Within r2SCAN+rVV10, a Si atom (bonded to C and 3 Cl) of intact adsorbed SiMeCl3 on bare (110) face of RuAl (surface coverage 1.00 nm⁻²) (remark: at best metastable, as a reacted form is lower) is found to have a length of the Si–C bond of 1.83 angstrom, a d_min(Si–Cl) of 2.04 angstrom, a distance from Si to its farthest bonded Cl neighbor of 2.07 angstrom and a Δz above the uppermost heavy atom of the adsorbate-free surface of 3.7 angstrom.